Relaxed structures from a DFT study of the gas-phase protolysis PtCl2(CO)2 + CH3C(O)OH → Pt(CH3C(O)O)Cl(CO)2 + HCl

They can include metastable forms and fragments. Learned potentials proposed many of the starting structures.

A free molecule (4 C, 1 Cl, 3 H, 4 O and 1 Pt atoms, singlet), relaxed in ωB97X-D3(BJ):
13
pbc="F F F"
Pt -1.15 1.312 0.085
C 1.7 -1.862 0.225
H 2.039 -2.51 -0.591
H 2.558 -1.327 0.66
H 1.244 -2.463 1.025
C 0.696 -0.855 -0.285
O 0.201 -0.086 0.643
O 0.394 -0.785 -1.477
C -1.276 1.878 1.938
O -1.371 2.228 3.004
C -1.084 0.801 -1.823
O -1.268 0.753 -2.937
Cl -2.683 2.915 -0.468

The reactants' complex (4 C, 2 Cl, 4 H, 4 O and 1 Pt atoms, singlet), relaxed in ωB97X-D3(BJ):
15
pbc="F F F"
Pt -1.289 1.995 -0.141
C -2.027 0.673 -1.319
O -2.498 -0.098 -1.993
C -0.386 3.013 -1.463
O 0.165 3.639 -2.224
Cl -0.432 3.498 1.35
Cl -2.326 0.84 1.559
C 1.879 -2.227 0.323
H 2.233 -2.335 -0.709
H 2.666 -1.782 0.949
H 1.638 -3.213 0.748
C 0.656 -1.35 0.36
O 0.158 -0.822 -0.616
O 0.172 -1.212 1.597
H -0.61 -0.619 1.58

An intermediate (4 C, 2 Cl, 4 H, 4 O and 1 Pt atoms, singlet), relaxed in ωB97X-D3(BJ):
15
pbc="F F F"
Pt -0.465 1.295 -0.848
C -2.12 0.438 -1.384
O -3.063 -0.074 -1.729
C -1.053 3.039 -1.193
O -1.383 4.103 -1.37
Cl 1.498 2.217 -0.138
Cl -2.226 0.606 1.49
C 1.833 -2.081 0.502
H 1.864 -2.598 -0.465
H 2.775 -1.522 0.623
H 1.73 -2.788 1.334
C 0.722 -1.075 0.517
O 0.404 -0.542 -0.587
O 0.192 -0.813 1.643
H -0.706 -0.205 1.604
